Relaxed structures from a DFT study of CH3NCH2 adsorbed on Si-terminated Mo3Si(110) precovered with 11.8 Si per nm²

They can include metastable forms and reference structures, such as a clean host or a free molecule. Learned potentials proposed many of the starting structures, and made any amorphous part.

A slab (C2H5Mo48NSi40), relaxed in rev-vdW-DF2 with the first 32 atoms held:
96
Lattice="11.9807 0 0 -3.9936 11.2955 0 0 0 25" pbc="T T F"
Si 5.99 0 6
Si 9.984 1.412 6
Si 1.997 2.824 6
Si 5.99 4.236 6
Si -1.997 5.648 6
Si 1.997 7.06 6
Si 5.99 8.472 6
Si -1.997 9.884 6
Mo 0.499 0.706 6.865
Mo 3.494 0.706 6.865
Mo -0.499 3.53 6.865
Mo 8.486 3.53 6.865
Mo 4.493 6.354 6.865
Mo 7.488 6.354 6.865
Mo 0.499 9.178 6.865
Mo 3.494 9.178 6.865
Mo 7.987 0.706 7.729
Mo 5.99 2.118 7.729
Mo 3.994 3.53 7.729
Mo 1.997 4.942 7.729
Mo 0 6.354 7.729
Mo -1.997 7.766 7.729
Mo 7.987 9.178 7.729
Mo 5.99 10.589 7.729
Mo 1.498 2.118 8.594
Mo 10.483 2.118 8.594
Mo 6.489 4.942 8.594
Mo 9.485 4.942 8.594
Mo 2.496 7.766 8.594
Mo 5.491 7.766 8.594
Mo -1.498 10.589 8.594
Mo 1.498 10.589 8.594
Si 7.977 2.825 9.437
Si -0.006 4.231 9.427
Si 4 5.659 9.449
Si 7.985 7.048 9.444
Si -0.007 8.469 9.443
Si 3.987 9.871 9.43
Si 0.012 0.008 9.452
Si 3.991 1.397 9.454
Mo 9.44 0.672 10.294
Mo 6.523 0.75 10.333
Mo 5.457 3.468 10.315
Mo 2.541 3.561 10.299
Mo 1.435 6.329 10.297
Mo -1.461 6.422 10.339
Mo -2.517 9.106 10.304
Mo 6.544 9.206 10.306
Mo 9.982 3.522 11.116
Mo 7.982 4.925 11.117
Mo 1.972 9.153 11.144
Mo -0.013 10.555 11.125
Mo 2.002 0.704 11.157
Mo 0.013 2.119 11.171
Mo 6.006 6.348 11.161
Mo 4.014 7.768 11.163
Mo 0.433 4.812 12.081
Mo 3.549 5.045 12.081
Mo 4.386 10.481 12.079
Mo 7.48 10.722 12.106
Mo 4.489 1.958 12.191
Mo 7.577 2.247 12.188
Mo 8.437 7.655 12.212
Mo -0.416 7.835 12.4
Si 9.889 1.328 12.743
Si 5.849 4.148 12.746
Si -1.954 5.663 12.703
Si 1.992 6.962 12.715
Si -2.169 9.855 12.694
Si 2.04 11.283 12.729
Si 2.154 2.958 12.778
Si 6.102 8.611 12.764
Si 0.675 1.017 13.645
Si 9.125 3.706 13.638
Si 4.69 6.657 13.647
Si 3.013 0.628 13.661
Si -0.514 3.138 13.666
Si 7.026 6.256 13.672
Si 3.521 8.77 13.695
Si 1.167 9.308 13.721
Si 7.974 0.582 14.256
Si 2.265 4.957 14.309
Si 0.205 6.146 14.257
Si -2.243 7.724 14.323
Si 5.914 1.934 14.38
Si 6.094 10.565 14.366
Si 7.106 4.031 14.828
Si -0.93 9.688 14.772
N -0.566 6.134 15.807
H 9.311 5.774 15.872
C -1.939 6.61 15.866
H -2.104 7.209 16.781
H 0.973 5.199 16.898
C -0.088 5.462 17.008
H -0.658 4.535 17.204
H -0.2 6.128 17.881

A slab (C2H5Mo48NSi40), relaxed in rev-vdW-DF2 with the first 32 atoms held:
96
Lattice="11.9807 0 0 -3.9936 11.2955 0 0 0 25" pbc="T T F"
Si 5.99 0 6
Si 9.984 1.412 6
Si 1.997 2.824 6
Si 5.99 4.236 6
Si -1.997 5.648 6
Si 1.997 7.06 6
Si 5.99 8.472 6
Si -1.997 9.884 6
Mo 0.499 0.706 6.865
Mo 3.494 0.706 6.865
Mo -0.499 3.53 6.865
Mo 8.486 3.53 6.865
Mo 4.493 6.354 6.865
Mo 7.488 6.354 6.865
Mo 0.499 9.178 6.865
Mo 3.494 9.178 6.865
Mo 7.987 0.706 7.729
Mo 5.99 2.118 7.729
Mo 3.994 3.53 7.729
Mo 1.997 4.942 7.729
Mo 0 6.354 7.729
Mo -1.997 7.766 7.729
Mo 7.987 9.178 7.729
Mo 5.99 10.589 7.729
Mo 1.498 2.118 8.594
Mo 10.483 2.118 8.594
Mo 6.489 4.942 8.594
Mo 9.485 4.942 8.594
Mo 2.496 7.766 8.594
Mo 5.491 7.766 8.594
Mo -1.498 10.589 8.594
Mo 1.498 10.589 8.594
Si 0.001 0.019 9.447
Si 3.991 1.402 9.445
Si 7.979 2.812 9.436
Si -0.001 4.218 9.424
Si 7.976 7.053 9.446
Si -0.009 8.464 9.434
Si 4.004 5.667 9.465
Si 3.993 9.877 9.45
Mo 9.443 0.671 10.312
Mo 6.545 0.758 10.35
Mo 5.455 3.471 10.304
Mo 2.551 3.575 10.299
Mo 1.466 6.316 10.297
Mo -1.461 6.392 10.332
Mo -2.546 9.12 10.312
Mo 6.525 9.214 10.313
Mo 9.954 3.539 11.116
Mo 7.961 4.922 11.089
Mo 1.992 9.178 11.137
Mo -0.028 10.562 11.092
Mo 1.992 0.687 11.153
Mo 0.015 2.145 11.207
Mo 5.975 6.33 11.169
Mo 4.011 7.788 11.21
Mo 0.387 4.848 12.057
Mo 7.559 10.687 12.142
Mo 4.497 1.964 12.176
Mo 7.597 2.282 12.226
Mo 3.471 5.035 12.19
Mo 8.511 7.564 12.172
Mo -0.415 7.888 12.16
Mo 4.383 10.546 12.23
Si 9.965 1.36 12.695
Si 2.151 2.887 12.704
Si 5.824 4.154 12.722
Si -1.954 5.582 12.747
Si 1.914 6.952 12.741
Si 6.159 8.505 12.741
Si -2.115 9.77 12.743
Si 1.951 11.272 12.704
Si 3.081 0.562 13.654
Si 0.749 0.945 13.684
Si 9.34 3.483 13.749
Si 7.065 6.189 13.655
Si 4.708 6.615 13.699
Si 3.5 8.725 13.714
Si 1.149 9.223 13.667
Si -0.183 3.12 13.837
Si 6.123 10.425 14.095
Si -0.048 6.261 14.244
Si 7.7 0.568 14.281
Si 5.795 1.95 14.373
Si 1.898 4.693 14.405
Si -2.102 7.581 14.351
Si 7.2 3.934 14.705
Si -0.856 9.662 14.85
N 8.461 0.367 15.824
C 5.71 10.901 15.888
H 10.538 0.217 16.286
H 5.607 10.009 16.538
H 7.004 1.358 16.971
C 7.987 0.885 17.101
H 8.686 1.635 17.512
H 7.89 0.063 17.833

A slab (C2H5Mo48NSi40), relaxed in rev-vdW-DF2 with the first 32 atoms held:
96
Lattice="11.9807 0 0 -3.9936 11.2955 0 0 0 25" pbc="T T F"
Si 5.99 0 6
Si 9.984 1.412 6
Si 1.997 2.824 6
Si 5.99 4.236 6
Si -1.997 5.648 6
Si 1.997 7.06 6
Si 5.99 8.472 6
Si -1.997 9.884 6
Mo 0.499 0.706 6.865
Mo 3.494 0.706 6.865
Mo -0.499 3.53 6.865
Mo 8.486 3.53 6.865
Mo 4.493 6.354 6.865
Mo 7.488 6.354 6.865
Mo 0.499 9.178 6.865
Mo 3.494 9.178 6.865
Mo 7.987 0.706 7.729
Mo 5.99 2.118 7.729
Mo 3.994 3.53 7.729
Mo 1.997 4.942 7.729
Mo 0 6.354 7.729
Mo -1.997 7.766 7.729
Mo 7.987 9.178 7.729
Mo 5.99 10.589 7.729
Mo 1.498 2.118 8.594
Mo 10.483 2.118 8.594
Mo 6.489 4.942 8.594
Mo 9.485 4.942 8.594
Mo 2.496 7.766 8.594
Mo 5.491 7.766 8.594
Mo -1.498 10.589 8.594
Mo 1.498 10.589 8.594
Si 3.984 1.402 9.447
Si 7.983 2.821 9.437
Si 0 4.227 9.445
Si 3.997 5.661 9.445
Si 7.984 7.049 9.449
Si -0.005 8.466 9.437
Si 3.997 9.87 9.425
Si 0.009 0.015 9.458
Mo 6.526 0.747 10.33
Mo 9.45 0.675 10.301
Mo 5.448 3.474 10.313
Mo 2.532 3.569 10.308
Mo 1.451 6.314 10.31
Mo -1.439 6.4 10.343
Mo -2.526 9.116 10.306
Mo 6.538 9.215 10.304
Mo 9.985 3.534 11.144
Mo 7.964 4.915 11.105
Mo 1.982 9.188 11.114
Mo -0.02 10.568 11.113
Mo 1.993 0.688 11.158
Mo 0.012 2.134 11.193
Mo 5.986 6.335 11.165
Mo 4.009 7.772 11.179
Mo 4.388 10.48 12.074
Mo 7.487 10.702 12.133
Mo 4.516 1.937 12.164
Mo 7.576 2.234 12.169
Mo 0.403 4.878 12.239
Mo 3.568 5.029 12.156
Mo 8.456 7.63 12.165
Mo -0.416 7.917 12.235
Si 2.149 2.871 12.722
Si 9.935 5.647 12.711
Si 1.957 7.031 12.672
Si 6.118 8.58 12.746
Si -2.176 9.81 12.737
Si 2.048 11.263 12.738
Si 9.898 1.302 12.753
Si 5.877 4.126 12.754
Si 3.064 0.578 13.642
Si 0.713 0.994 13.665
Si -0.525 3.085 13.713
Si 9.105 3.61 13.658
Si 7.05 6.236 13.658
Si 4.714 6.643 13.682
Si 3.573 8.751 13.716
Si 1.193 9.231 13.692
Si 2.125 4.899 14.082
Si 7.958 0.573 14.259
Si -0.301 6.278 14.251
Si 5.899 1.926 14.361
Si -2.249 7.615 14.369
Si 6.05 10.476 14.369
Si -0.884 9.653 14.781
Si 7.11 4.034 14.865
N 1.823 5.32 15.712
C 0.59 6.066 15.943
H 0.808 7.074 16.352
H 3.671 4.691 16.489
H -0.084 5.555 16.658
C 2.768 5.229 16.814
H 3.068 6.233 17.164
H 2.325 4.681 17.664

A slab (C2H5Mo48NSi40), relaxed in rev-vdW-DF2 with the first 32 atoms held:
96
Lattice="11.9807 0 0 -3.9936 11.2955 0 0 0 25" pbc="T T F"
Si 5.99 0 6
Si 9.984 1.412 6
Si 1.997 2.824 6
Si 5.99 4.236 6
Si -1.997 5.648 6
Si 1.997 7.06 6
Si 5.99 8.472 6
Si -1.997 9.884 6
Mo 0.499 0.706 6.865
Mo 3.494 0.706 6.865
Mo -0.499 3.53 6.865
Mo 8.486 3.53 6.865
Mo 4.493 6.354 6.865
Mo 7.488 6.354 6.865
Mo 0.499 9.178 6.865
Mo 3.494 9.178 6.865
Mo 7.987 0.706 7.729
Mo 5.99 2.118 7.729
Mo 3.994 3.53 7.729
Mo 1.997 4.942 7.729
Mo 0 6.354 7.729
Mo -1.997 7.766 7.729
Mo 7.987 9.178 7.729
Mo 5.99 10.589 7.729
Mo 1.498 2.118 8.594
Mo 10.483 2.118 8.594
Mo 6.489 4.942 8.594
Mo 9.485 4.942 8.594
Mo 2.496 7.766 8.594
Mo 5.491 7.766 8.594
Mo -1.498 10.589 8.594
Mo 1.498 10.589 8.594
Si 0.006 0.012 9.449
Si 3.992 1.401 9.445
Si 7.982 2.826 9.443
Si -0.008 4.223 9.43
Si -0.01 8.472 9.435
Si 3.989 9.879 9.425
Si 4.006 5.655 9.452
Si 7.983 7.044 9.455
Mo 9.42 0.682 10.3
Mo 6.528 0.775 10.333
Mo 5.471 3.458 10.307
Mo 2.549 3.558 10.306
Mo 1.452 6.32 10.294
Mo -1.465 6.399 10.331
Mo -2.529 9.118 10.312
Mo 6.531 9.212 10.302
Mo 9.964 3.502 11.146
Mo 7.975 4.903 11.134
Mo 1.996 9.167 11.111
Mo -0.005 10.572 11.115
Mo 2.013 0.7 11.163
Mo 0.022 2.119 11.163
Mo 5.997 6.352 11.154
Mo 4.008 7.765 11.169
Mo 0.391 4.833 12.082
Mo 3.487 5.074 12.104
Mo 4.423 10.456 12.092
Mo 7.543 10.696 12.084
Mo 4.437 2.012 12.219
Mo 8.481 7.616 12.185
Mo -0.411 7.899 12.188
Mo 7.56 2.193 12.393
Si 6.03 0.012 12.684
Si 9.972 1.31 12.724
Si 5.815 4.215 12.703
Si -1.952 5.647 12.725
Si 1.898 6.976 12.742
Si -2.136 9.801 12.749
Si 2.102 2.969 12.769
Si 6.149 8.604 12.776
Si 0.692 1.022 13.647
Si 4.669 6.663 13.642
Si 1.134 9.359 13.635
Si 3.032 0.608 13.674
Si -0.508 3.131 13.688
Si 9.119 3.693 13.711
Si 7.014 6.285 13.654
Si 3.47 8.777 13.664
Si 8.198 0.482 14.233
Si 5.76 2.078 14.299
Si -0.015 6.233 14.258
Si 6.268 10.589 14.321
Si 2.105 4.927 14.366
Si -2.075 7.594 14.381
Si 7.037 4.087 14.802
Si -0.874 9.691 14.836
N 5.935 1.026 15.685
C 7.266 0.483 15.905
H 3.222 10.735 16.278
H 7.847 1.069 16.649
H 4.139 1.617 16.61
C 5.12 1.198 16.88
H 4.954 0.223 17.37
H 5.6 1.879 17.61
